First-principles data

With HSE06 hybrid DFT, we obtain for Cu3AgZn2Si2S8 (space group #5) a mean distance between the sulfur site and the 4 closest atoms of 2.316 Å.